DFT results

Q: What does r2SCAN+rVV10 give for triclinic C8H34Al2N6O16P4 in No. 2?
A: The N 2p orbital occupancy per atom is 4.0, the nitrogen 2p band centre (filled states only, valence band top at zero) is -6.46 eV, the H 1s orbital occupancy per atom is 0.6, the hydrogen 1s band centre (filled states only, valence band top at zero) is -5.72 eV, the Al 3p orbital occupancy per atom is 0.7 and the aluminum 3p band centre (filled states only, valence band top at zero) is -4.67 eV.

Q: What does hybrid DFT (HSE06) give for triclinic C10H24Cl4CuN4S2 in No. 2?
A: The largest unsigned sphere-projected magnetic moment among copper sites is 0.65 μB.

Task: estimate the r2SCAN+rVV10 result for monoclinic Ge2 La6 Se3 Te1 in No. 12.
Answer: avg. Bader vol. (La) 23.9 Å³, avg. Bader vol. (Ge) 36.8 Å³, avg. Bader vol. (Te) 40.4 Å³ and avg. Bader vol. (Se) 34.7 Å³

Q: What does DFT (r2SCAN) give for orthorhombic Au1 Cu2 Y6 in No. 71?
A: The plasma frequency ωp is 1.85 eV, the Fermi-surface rms average of vF is 2.06 ×10⁵ m/s, the ρ0λ product is 32.2 ×10⁻¹⁶ Ω m², the minimum plasma energy ħω_p is 1.56 eV, the Drude plasma energy (maximum over directions) is 2.24 eV and the ρλ product along the best axis is 21.7 ×10⁻¹⁶ Ω m².

Task: estimate the r2SCAN+rVV10 result for monoclinic Br2 Ca2 O2 in No. 12.
Answer: electron effective mass along the b axis 0.46 m_e and me*[100] 50 m_e

Q: What does DFT (r2SCAN) give for orthorhombic Co2 Cr1 Ni6 in No. 69?
A: The Js is 0.47 T and the degree of spin polarisation at the Fermi energy is -67 %.

Task: estimate the DFT (r2SCAN) result for the 197Au Mössbauer spectrum of Y4AuGa12 in Im-3m.
Answer: Au quadrupole splitting 0.00 mm/s

Q: What does r2SCAN+rVV10 give for PdIn6Bi2 in P-62m (remark: elastically unstable)?
A: The elastic stiffness constant C11 is 58.7 GPa, the elastic stiffness constant C12 is 70.2 GPa, the elastic stiffness constant C13 is 41.2 GPa, the elastic stiffness constant C33 is 68.4 GPa and the elastic stiffness constant C44 is 14.2 GPa.

Q: What does DFT (r2SCAN) give for orthorhombic Ga2 Os1 in No. 70?
A: The dE_g/dP is 3.6 meV/GPa, the computed band-gap deformation potential dE_g/d ln V is -0.70 eV, the computed volume deformation potential of the minimum direct band gap is -0.82 eV and the bulk modulus B is 197 GPa.

Q: What does r2SCAN + SOC give for cubic In1 Rh1 Ti1 V1 in No. 216?
A: The Ti orbital moment for magnetization along the a axis is 0.006 μB, the V orbital moment for magnetization along the a axis is -0.010 μB and the Rh orbital moment for magnetization along the a axis is -0.004 μB.

Task: estimate the DFT (r2SCAN) result for monoclinic KMgCl3·6H2O in No. 15.
Answer: effective hole mass along a direction tilted 17° from the normal to the b–c plane 20 m_e and hole band mass in a direction inclined at 17° to [001] 44 m_e

Task: estimate the DFT (r2SCAN) result for orthorhombic F11 Ga1 Ta2 in No. 72.
Answer: Ga-site Vzz 0.86 ×10²¹ V/m², EFG asymmetry parameter η at the Ga site 0.10, absolute value of the nuclear quadrupole coupling constant of gallium 3.55 MHz, position of the highest-frequency peak in the gallium NQR spectrum 1.78 MHz, Ta-site Vzz 46.9 ×10²¹ V/m² and EFG asymmetry parameter η at the Ta site 0.56

Task: estimate the DFT (r2SCAN) result for triclinic N2 O1 Zr2 in No. 1.
Answer: hole effective mass at 12° from [101] 0.88 m_e, hole effective mass at 20° from [011] 2.7 m_e and hole effective mass at 16° from [110] 8.4 m_e

Task: estimate the DFT (r2SCAN) result for tetragonal Co1 Hf4 Ni1 in No. 97.
Answer: shear modulus 31.4 GPa, elastic modulus (E) 87.0 GPa, Poisson's ratio σ 0.39, ρ 12.9 g/cc, bulk modulus B 124 GPa and universal elastic anisotropy index 1.9

Q: What does DFT (r2SCAN) give for Mg2SiO4 in Fd-3m?
A: The elastic stiffness constant C11 is 344 GPa, the elastic stiffness constant C12 is 115 GPa and the elastic stiffness constant C44 is 140 GPa.
In the lab, it shows a C11 of 327 GPa (ringwoodite (γ), single crystal, Brillouin scattering), a C12 of 112 GPa (γ, spinel type (ringwoodite)) and a C44 of 126 GPa (γ, ringwoodite, spinel, 298 K).

Q: What does DFT (r2SCAN) give for orthorhombic Ga5 Nb1 Rh6 in No. 71?
A: The Rh–Ga nearest-neighbor distance is 2.60 angstrom and the Nb–Rh nearest-neighbor distance is 2.65 angstrom.